Simulation summary

Task: estimate the r2SCAN result for SrRhP [No. 198] (wavelength: 633, thickness: 10).
Answer: minimum plasma energy over polarizations 2.42 eV, ratio of the second-largest to the largest principal plasma energy 1, reflectance at 633 nm 48 %, plasmonic FOM (−Re ε/Im ε) at 633 nm 0.00, color coordinate L* 75 and a* (+ red, − green) -3

Q: What does r2SCAN give for CaSe2 [P4/nmm]?
A: The atomic volume is 24.0 A^3/atom.

Task: estimate the r2SCAN result for the (110) face of SrCaTiNbO6 [No. 216].
Answer: surface energy γ 1.30 J/m²

Task: estimate the r2SCAN+rVV10 result for ScSbTe3 [Pnma].
Answer: ΔH_f -0.76 eV atom⁻¹